First-principles data

ωB97M-V//r2SCAN+rVV10 predicts that octafluorocyclobutane adsorbed on bare In0.5Ga0.5As(110) (coverage 0.69 per nm², intact) (remark: the same calculation in r2SCAN+rVV10 missed its lab check; the alloy is an ordered stand-in) has a binding energy to the surface (negative if bound) of -0.47 eV. G0W0@ωB97X-D3(BJ)//ωB97X-D3(BJ) gives gaseous MoCp2Br (name: bromobis(cyclopentadienyl)molybdenum) (remark: not checked against measurements) a binding energy of occupied level 1 counted down from the HOMO, degenerate levels counted once of 6.4 eV, a binding energy of occupied level 2 counted down from the HOMO, degenerate levels counted once of 6.7 eV, a binding energy of occupied level 3 counted down from the HOMO, degenerate levels counted once of 8.4 eV, a binding energy of occupied level 4 counted down from the HOMO, degenerate levels counted once of 9.1 eV, a binding energy of occupied level 5 counted down from the HOMO, degenerate levels counted once of 9.5 eV and a binding energy of occupied level 6 counted down from the HOMO, degenerate levels counted once of 9.5 eV. B3LYP-D4/C-PCM predicts that Si–N bond cleavage by H3PO4 together with H3O⁺ in the silicon nitride cluster model Si(NH2)2(OH)-NH2 in aqueous solution (3 further explicit waters, etchant at 1 mol/L, its parts already together, associative path) (remark: this method missed its lab check; ωB97M-V's Si-N barriers are far below those from measured etch rates) has a Gibbs free energy increase at 25 °C between the two points that define the ωB97M-V barrier of 38.7 kJ/mol. r2SCAN+rVV10//rev-vdW-DF2 predicts that the reaction 5 Ti(CH3)2Cp2(g) + 3/2 Si3H8(g) → Ti5Si3(s) + 10 CpH(g) + 5 C2H4(g) + 3 H2(g) + 3/2 SiH4(g) (remark: this method missed its lab check, putting depositions too far uphill) has a ΔE_rxn (electronic) of 9.53 eV, a reaction free energy at 200 °C with each gas at 1 bar of 0.05 eV, a reaction free energy at 300 °C with each gas at 1 bar of -1.78 eV and a reaction free energy at 400 °C with each gas at 1 bar of -3.56 eV. optB88-vdW//rev-vdW-DF2 gives the reaction Hf(CH3)2Cp2* → Hf(CH2)(CH3)Cp2* + H* on Si-terminated HfSi(210) (axes b < c < a) (remark: this method puts whole depositions too far uphill) a reaction energy for separately adsorbed reactants and products of -0.26 eV. HISS predicts that O_i near the a-Al2O3/bixbyite In2O3(001) interface (0.0 Å into the amorphous Al2O3 from interface 2, bonded to 2 Al + 1 O at charge +2, bonded to 4 In at charge -2) (remark: one site in one model; the defect moves or rebonds away from this site; its depth differs with its charge; the same calculation in HSE06 missed its lab check) has an effective correlation energy U_eff at charge state -1 of -1.06 eV. r2SCAN predicts that Al on Y's site next to Hf on Y's site in cubic Y2O3 (Ia-3) (charge -1, C1 symmetry, local vibrational mode: the 2nd highest of 2 found about its light atoms, mainly a stretch of O-Al) (remark: its lab check passed, but had no case like this) has a Δω_harm (¹⁶O → ¹⁸O at an O site 1.78 Å from the defect Al) of -22.8 cm^-1. ωB97M-V//ωB97X-D3(BJ) gives gaseous NbCl5(PMe3) (name: pentachloro(trimethylphosphine)niobium) a Nb 4d AO contribution to the excess-electron MO (optimized anion) of 69 %, a Cl 3p AO contribution to the excess-electron MO (optimized anion) of 25 %, a weight of the relaxed anion's excess-electron orbital outside the span of the occupied free-atom shells of 5 % and a √⟨r²⟩ of the excess-electron orbital at the anion's equilibrium structure of 1.7 angstrom. HSE06 predicts that a single Ni adatom on a free-standing 2H-MoS2 monolayer biaxially strained by −2% (compressive) (remark: such sites, shapes and spins missed their lab check) has a total magnetic moment (spin only) in charge state +1 of 1 μ_B, a separation between the Ni atom and its closest neighbour, S, for q = +1 of 2.23 angstrom, a height of the Ni atom above the outermost atomic plane (q = +1) of 1.28 angstrom, a Ni Bader charge, charge state +1 of 0.65 e, a total magnetic moment (spin only) in charge state 0 of 0.0 μ_B and a separation between the Ni atom and its closest neighbour, S, for q = 0 of 2.09 angstrom. r2SCAN gives an extra Ni atom in amorphous MgAl2O4 (charge +1, mean over cells' lowest sites) (remark: this method missed its lab check; a learned potential made the glass) a separation of the nickel atom from its closest neighbor of 2.00 angstrom. a collision-limit estimate on r2SCAN-D4//PBE0-D3(BJ) gives the gas-phase reaction In(CF3)Cl2 → InCl2 + CF3 (remark: not checked against measurements) a log10 k∞ (s⁻¹), upper bound, 200 °C of -3.8, a log10 k∞ (s⁻¹), upper bound, 300 °C of 0.1 and a log10 k∞ (s⁻¹), upper bound, 400 °C of 2.9. r2SCAN+rVV10 gives the band of the rock of SiH3 bonded to Ge (2 modes per cell) at the reacting site after the step Si2H6(g) → SiH3* + SiH3* (at the two atoms of one dimer (bare Si and bare Ge)) on Si(001)-(2×1) surface terminated with hydrogen except at the reaction site (2.4 nm² cell) (remark: not checked against measurements; the product may have lower forms) an infrared intensity per cell for polarization perpendicular to the surface of 0.0 km/mol. r2SCAN+rVV10 predicts that Mn diffusion along the coherent interface of Cu(111) with two sheets of h-BN (matched at 1:1 surface cells, rotated by 0°, BN strained by 0.7% and 0.7%) (remark: the same calculation in r2SCAN missed its lab check; an idealized interface) has a migration energy of the Mn–vacancy pair on Cu sites along [-101] of 0.69 eV, a migration energy of the Mn–vacancy pair on Cu sites along [1-21] of 0.69 eV, an activation energy for migration of the Mn interstitial or interstitialcy along [-101] of 0.48 eV and an activation energy for migration of the Mn interstitial or interstitialcy along [1-21] of 0.48 eV. RPBE ΔSCF on r2SCAN+rVV10 geometries predicts that an N atom (in C6H18N3Sn; bonded to 2 C and Sn, and to Ta of the surface; one of 2 alike) of reacted Sn(NMe2)4 (split into C6H18N3Sn (on Ta) and C2H6N (on Ta)) on TaN(100) (cubic, clean, distorted) (coverage 0.65 per nm²) (remark: not checked against measurements; the thin slab distorts; the surface is metastable, as it has a lower form; the slab is probably too thin, so it may be 0.4 eV off; other products may be lower) has a Fermi-referenced nitrogen 1s binding energy plus the adsorbate-free surface's work function, minus the 1s binding energy of nitrogen bonded to 2 C and Sn in gaseous Sn(NMe2)4 of -0.96 eV. r2SCAN+rVV10 predicts that a shorted capacitor of polar (Pca21) HfO2 (111) between Au(111) electrodes (6 cation planes thick, fcc Au strained to fit the film, abrupt single-domain model, polarization counted from cubic fluorite) (remark: this method missed its lab check; the electrode is strained by up to 7.7%; an electrode reconstructed; includes any change in the interface's bonding) has a change in electron Schottky barrier height on polarization reversal (P away from minus toward the electrode) of 0.55 eV and an effective interfacial screening length of 0.098 angstrom. ωB97X-D3(BJ) predicts that the product complex of the gas-phase ligand exchange Rh(hfac)(CO)2 + Zn(C2H5)2 → Rh(C2H5)(CO)2 + Zn(C2H5)(hfac) (singlet; hfac: hexafluoroacetylacetonate) has a ΔS(298 K, 1 bar) relative to separated reactants of -184.7 J/(mol K), a d(Rh–Zn) of the additional bond between the reactants of 2.35 angstrom, a Mayer bond order for the additional inter-reactant Rh-Zn bond of 0.52, a d(Rh–C) of the additional bond between the reactants of 2.18 angstrom, a Mayer bond order for the additional inter-reactant Rh-C bond of 0.49 and a sum of Hirshfeld atomic charges Σq over the fragment from reactant 1 of -0.18 e.